Computed values

r²SCAN+U gives the copper iron indium oxide CuFeInO₄ (Cm) a formation energy from the elements of -1.45 eV atom⁻¹.
r²SCAN+rVV10 gives SbB₃O₆ (C2) a formation energy from the elements of -2.32 eV atom⁻¹.
PBE gives intermetallic Ce₂Fe₉Al₈ (R3̄m) a formation energy from the elements of -0.28 eV atom⁻¹.
HSE06 predicts that the scandium arsenide ScAs (F4̄3m) has a formation energy from the elements of -1.04 eV atom⁻¹. When ScAs (NaCl structure, Fm-3m) is measured, the formation enthalpy is -65.2 kcal/mol.
r²SCAN+rVV10 predicts that the titanium tantalum telluride TiTaTe₄ (P2/m) has a formation energy from the elements of -0.61 eV atom⁻¹.
r2SCAN predicts that the sodium lanthanum phosphide Na₃LaP₂ (P3̄m1) has a formation energy from the elements of -0.86 eV atom⁻¹.
r2SCAN predicts that EuAlO2F (P4/mmm) has a formation energy from the elements of -3.38 eV atom⁻¹.
r²SCAN+rVV10 gives CsAgF3 (Pm-3m) a formation energy from the elements of -2.12 eV atom⁻¹.
r2SCAN gives LiCoMnO4 (Imma) a formation energy from the elements of -1.92 eV atom⁻¹.
r2SCAN predicts that the sodium thallium gallium sulfide Na₂TlGaS₄ (I4̄) has a formation energy from the elements of -0.91 eV atom⁻¹.
r2SCAN gives the lithium iron sulfide LiFeS₂ (Cm) a formation energy from the elements of -0.83 eV atom⁻¹.
r2SCAN gives the cobalt vanadium selenide Co₃VSe₄ (R3m) a formation energy from the elements of -0.47 eV atom⁻¹.
r2SCAN gives Ba₂Mn₂AsP₃ (Imm2) a formation energy from the elements of -0.97 eV atom⁻¹.
r²SCAN+rVV10 gives PbFe₂O₄·H₂O (Cm) a formation energy from the elements of -1.38 eV atom⁻¹.
r2SCAN predicts that intermetallic HfWOs (Cmcm) has a formation energy from the elements of -0.36 eV atom⁻¹.
r2SCAN gives intermetallic CoNi (P4/nmm) a formation energy from the elements of 0.00 eV atom⁻¹.
PBE predicts that the cesium silver oxide Cs₃AgO (P6₃/mmc) has a formation energy from the elements of -0.61 eV atom⁻¹.
r2SCAN predicts that the sodium iron oxide Na₂FeO₃ (Cmcm) has a formation energy from the elements of -1.58 eV atom⁻¹.
r²SCAN+rVV10 predicts that Ga₄SeS₅ (P1) has a formation energy from the elements of -0.79 eV atom⁻¹.
r2SCAN gives LuYTaVO₈ (I4̄) a formation energy from the elements of -3.38 eV atom⁻¹.
r2SCAN predicts that the strontium calcium gold silicide SrCaAu₂Si₂ (P6̄m2) has a formation energy from the elements of -0.70 eV atom⁻¹.
r²SCAN+U gives Ag(VO)₂(PO₄)₂ (P2₁/c) a formation energy from the elements of -2.24 eV atom⁻¹.
r²SCAN+U predicts that the sodium nickel oxide Na₃Ni₄O₈ (P1) has a formation energy from the elements of -1.26 eV atom⁻¹.
r2SCAN predicts that K2Li2PdH4 (I4/mmm) has a formation energy from the elements of -0.35 eV atom⁻¹.
r2SCAN predicts that K2SrWO5 (Cmcm) has a formation energy from the elements of -2.47 eV atom⁻¹.
r2SCAN gives RbTlSeO₃ (P3̄) a formation energy from the elements of -1.23 eV atom⁻¹.
r2SCAN predicts that spinel ZnRh₂O₄ has a formation energy from the elements of -1.15 eV atom⁻¹.
r2SCAN gives intermetallic AcNi₄Pb (Cmmm) a formation energy from the elements of -0.11 eV atom⁻¹.
PBE gives the zirconium germanide ZrGe (Fm3̄m) a formation energy from the elements of -0.75 eV atom⁻¹.
r²SCAN+U gives the barium chromium fluoride Ba₂CrF₆ (Cmce) a formation energy from the elements of -3.71 eV atom⁻¹.
HSE06 gives the barium platinum fluoride BaPtF₆ (R3̄m) a formation energy from the elements of -2.55 eV atom⁻¹.
r2SCAN gives K2S2O7 (C2) a formation energy from the elements of -1.78 eV atom⁻¹. Measurements on K2S2O7 (C2/c) find a formation enthalpy of -474.2 kcal/mol.